Q: What does hybrid DFT (HSE06) give for an AuK5I4(110) slab (space group I4/mmm) (13.9 Å film)?
A: The valence band maximum below the vacuum level is 5.47 eV.

Q: What does DFT (r2SCAN) give for a BiNa2Rb(110) slab (space group Fm-3m) (14.1 Å film)?
A: The valence band maximum below the vacuum level is 3.03 eV.

Q: What does WC give for the (100) surface of TaVO5 (space group P4/n) (10.2 Å film) (remark: doubtful: the cell's symmetry or starting geometry may have kept it from a lower structure)?
A: The valence band maximum below the vacuum level is 7.18 eV.

Q: What does rVV10 give for a 2D sheet of Sr2TeBr2 (space group R-3m) (3 layers)?
A: The valence band maximum below the vacuum level is 5.91 eV.

Q: What does DFT (LDA) give for a (001) film of Mg2ZnO3 (about 13 Å thick ({100} on the underlying cubic axes))?
A: The valence band maximum below the vacuum level is 5.43 eV.

Task: estimate the HSE06+D3 result for a 2D sheet of HfSe2 (space group R-3m) (2 layers).
Answer: valence band maximum below the vacuum level 6.08 eV

Task: estimate the sX-LDA result for an OsRb2O4(101) slab (space group I-42m) (15.2 Å film).
Answer: valence band maximum below the vacuum level 4.88 eV

Q: What does HSEsol give for a Zn2Hg3Se2Te3(010) slab (space group Cm) (4.3 Å film)?
A: The valence band maximum below the vacuum level is 5.84 eV.

Task: estimate the DFT (r2SCAN) result for a substitutional Y impurity at the Sc site in a sheet of ScI3 (1 in 8).
Answer: valence band maximum below the vacuum level 6.65 eV

Task: estimate the DFT (LDA) result for a CdKRbO2(100) slab (space group I4mm) (8.0 Å film).
Answer: valence band maximum below the vacuum level 2.92 eV

Q: What does optPBE-vdW give for an In5PAsSb3(010) slab (space group Imm2) (8.9 Å film)?
A: The valence band maximum below the vacuum level is 4.76 eV.

Task: estimate the DFT (r2SCAN) result for a BiScO4(001) slab (space group P2/c) (5.3 Å film).
Answer: valence band maximum below the vacuum level 7.31 eV

Q: What does hybrid DFT (HSE06) give for a LiCl2(100) slab (space group P-1) (10.5 Å film)?
A: The valence band maximum below the vacuum level is 8.12 eV.

Q: What does DFT (LDA) give for an orthorhombic SnMgN2(100) slab (5.9 Å film)?
A: The valence band maximum below the vacuum level is 4.95 eV.

Q: What does hybrid DFT (HSE06) give for the (001) surface of NaCuZrTe3 (space group Pnma) (16.3 Å film)?
A: The valence band maximum below the vacuum level is 5.04 eV.

Q: What does TM give for a 2D sheet of InSbSe3 (remark: doubtful)?
A: The valence band maximum below the vacuum level is 5.36 eV.

Task: estimate the DFT (r2SCAN) result for an AgYSe2(11-20) slab (space group P-3m1) (4.0 Å film).
Answer: valence band maximum below the vacuum level 5.62 eV

Q: What does DFT (r2SCAN) give for the (001) surface of Sr2FeO3 (space group Immm) (12.4 Å film)?
A: The valence band maximum below the vacuum level is 1.36 eV.

Task: estimate the HSEsol result for a 2D sheet of C3NH5Br.
Answer: valence band maximum below the vacuum level 7.54 eV

Q: What does DFT-PBEsol give for a PtGeS(100) slab (space group Pca2_1) (5.9 Å film)?
A: The valence band maximum below the vacuum level is 5.75 eV.

Q: What does DFT-PBEsol give for a BeSr3N2O(110) slab (space group P4/mmm) (7.9 Å film)?
A: The valence band maximum below the vacuum level is 2.86 eV.

Task: estimate the DFT-PBEsol result for a HfCu2S3(010) slab (space group P2_1/m) (9.1 Å film).
Answer: valence band maximum below the vacuum level 5.15 eV

Q: What does mBEEF give for a Rb2TeCl6(101) slab (space group I4/m) (17.7 Å film)?
A: The valence band maximum below the vacuum level is 6.63 eV.

Q: What does vdW-DF3-opt2 give for a 2D sheet of LiCN4H2O?
A: The valence band maximum below the vacuum level is 6.11 eV.